Calculations on BeHg3TeS3 (R3m) with PET-OMat-S (machine-learned potential) yield a Voigt–Reuss–Hill shear modulus of 18.07 GPa, a polycrystalline Young's modulus (Hill) of 47.55 GPa, a highest Gamma-point phonon wavenumber of the calculated cell of 501.4 cm⁻¹, a ΔE_mix vs. P-43m BeHg3Te4 and P-43m BeHg3S4 of 14.19 meV atom⁻¹, a Poisson's ratio νH in the Hill approximation of 0.316 and a speed of sound (longitudinal, polycrystalline) of 3.150 km/s.
With MACE-MPA-0 (machine-learned potential), we obtain for Pd2P4S5O7 (No. 1) a Voigt–Reuss–Hill shear modulus of 19.12 GPa, a polycrystalline Young's modulus (Hill) of 48.21 GPa, a highest Gamma-point phonon wavenumber of the calculated cell of 1031 cm⁻¹, a Poisson's ratio νH in the Hill approximation of 0.261, a speed of sound (longitudinal, polycrystalline) of 4.309 km/s and a polycrystalline shear wave velocity of 2.450 km/s.
Calculations on B2CTe (I-42d) with PET-OMAD-S (machine-learned potential) yield a Voigt–Reuss–Hill shear modulus of 138.5 GPa, a polycrystalline Young's modulus (Hill) of 329.4 GPa, a single-crystal elastic constant C11 of 339.0 GPa, a single-crystal elastic constant C12 of 66.14 GPa, a single-crystal elastic constant C13 of 114.1 GPa and a single-crystal elastic constant C33 of 326.0 GPa.
With PET-OMat-S (machine-learned potential), we obtain for Mo2WVSi8 (No. 47) a Voigt–Reuss–Hill shear modulus of 157.1 GPa, a polycrystalline Young's modulus (Hill) of 372.9 GPa, a Poisson's ratio νH in the Hill approximation of 0.187, a speed of sound (longitudinal, polycrystalline) of 7.794 km/s, a polycrystalline shear wave velocity of 4.837 km/s and a Debye temperature derived from elastic moduli of 668.1 K.
Calculations on K2CaCdBiSb (I212121) with HISS yield a Voigt–Reuss–Hill shear modulus of 12.99 GPa, a polycrystalline Young's modulus (Hill) of 32.44 GPa, a highest Gamma-point phonon wavenumber of the calculated cell of 207.7 cm⁻¹, a ΔE_mix vs. P-4m2 K2CaCdSb2 and P-4m2 K2CaCdBi2 of 1.152 meV atom⁻¹, a Poisson's ratio νH in the Hill approximation of 0.249 and a speed of sound (longitudinal, polycrystalline) of 2.994 km/s.
With PET-OMAD-S (machine-learned potential), we obtain for Pt2YMg (No. 225) a Voigt–Reuss–Hill shear modulus of 20.68 GPa, a polycrystalline Young's modulus (Hill) of 58.53 GPa, a single-crystal elastic constant C11 of 128.5 GPa, a single-crystal elastic constant C12 of 108.8 GPa, a single-crystal elastic constant C44 of 33.77 GPa and a Poisson's ratio νH in the Hill approximation of 0.415.
With rigid-ion Morse (force field), we obtain for ordered Ni2Sn0.5Si0.5O4 (No. 216) a Voigt–Reuss–Hill shear modulus of 60.36 GPa, a polycrystalline Young's modulus (Hill) of 160.9 GPa, a highest Gamma-point phonon wavenumber of the calculated cell of 917.4 cm⁻¹, a ΔE_mix vs. Fd-3m Ni2SiO4 and Fd-3m Ni2SnO4 of 32.21 meV atom⁻¹, a Poisson's ratio νH in the Hill approximation of 0.333 and a speed of sound (longitudinal, polycrystalline) of 6.483 km/s.
Calculations on CuBa2LiAs2 (No. 187) with PET-MAD-S 1.6+D3(BJ) (machine-learned potential) yield a Voigt–Reuss–Hill shear modulus of 35.82 GPa, a polycrystalline Young's modulus (Hill) of 85.90 GPa, a single-crystal elastic constant C11 of 97.35 GPa, a single-crystal elastic constant C12 of 21.13 GPa, a single-crystal elastic constant C13 of 26.33 GPa and a single-crystal elastic constant C33 of 85.94 GPa.
Calculations on Hg3GeS4 (P1) with r²SCAN+D3(BJ) yield a Voigt–Reuss–Hill shear modulus of 19.06 GPa, a polycrystalline Young's modulus (Hill) of 49.80 GPa and a Poisson's ratio νH in the Hill approximation of 0.306.
With PET-OMat-S (machine-learned potential), we obtain for BaCdCu2P2 (P-3m1) a Voigt–Reuss–Hill shear modulus of 22.76 GPa, a polycrystalline Young's modulus (Hill) of 61.55 GPa, a single-crystal elastic constant C11 of 142.9 GPa, a single-crystal elastic constant C12 of 49.48 GPa, a single-crystal elastic constant C13 of 43.51 GPa and a single-crystal elastic constant C33 of 86.46 GPa.
Calculations on Co4AlTa (No. 216) with PET-OMat-S (machine-learned potential) yield a Voigt–Reuss–Hill shear modulus of 77.23 GPa, a polycrystalline Young's modulus (Hill) of 206.4 GPa, a single-crystal elastic constant C11 of 290.1 GPa, a single-crystal elastic constant C12 of 169.6 GPa, a single-crystal elastic constant C44 of 91.17 GPa and a Poisson's ratio νH in the Hill approximation of 0.336.
With LDA, we obtain for CdSiPBi (I212121) a Voigt–Reuss–Hill shear modulus of 25.18 GPa, a polycrystalline Young's modulus (Hill) of 66.14 GPa, a highest Gamma-point phonon wavenumber of the calculated cell of 423.3 cm⁻¹, a Poisson's ratio νH in the Hill approximation of 0.313, a speed of sound (longitudinal, polycrystalline) of 3.870 km/s and a polycrystalline shear wave velocity of 2.018 km/s.
With AM05, we obtain for ordered Ba3Sn0.5Ge0.5O (No. 225) a Voigt–Reuss–Hill shear modulus of 26.67 GPa, a polycrystalline Young's modulus (Hill) of 65.32 GPa, a highest Gamma-point phonon wavenumber of the calculated cell of 292.9 cm⁻¹, a Poisson's ratio νH in the Hill approximation of 0.224, a speed of sound (longitudinal, polycrystalline) of 3.658 km/s and a polycrystalline shear wave velocity of 2.181 km/s.
With PBEsol, we obtain for HgPb3SeTe3 (No. 38) a Voigt–Reuss–Hill shear modulus of 17.11 GPa, a polycrystalline Young's modulus (Hill) of 43.28 GPa, a Poisson's ratio νH in the Hill approximation of 0.265, a speed of sound (longitudinal, polycrystalline) of 2.526 km/s, a polycrystalline shear wave velocity of 1.429 km/s and a Debye temperature derived from elastic moduli of 149.3 K.
Calculations on Ag3Cd2Sr (No. 191) with MACE-MPA-0 (machine-learned potential) yield a Voigt–Reuss–Hill shear modulus of 22.37 GPa, a polycrystalline Young's modulus (Hill) of 57.97 GPa, a single-crystal elastic constant C11 of 72.74 GPa, a single-crystal elastic constant C12 of 28.48 GPa, a single-crystal elastic constant C13 of 34.53 GPa and a single-crystal elastic constant C33 of 89.58 GPa.
With PBEsol, we obtain for Rh5Ta3 (No. 38) a Voigt–Reuss–Hill shear modulus of 100.5 GPa, a polycrystalline Young's modulus (Hill) of 267.6 GPa, a Poisson's ratio νH in the Hill approximation of 0.331, a speed of sound (longitudinal, polycrystalline) of 5.198 km/s, a polycrystalline shear wave velocity of 2.611 km/s and a Debye temperature derived from elastic moduli of 354.4 K.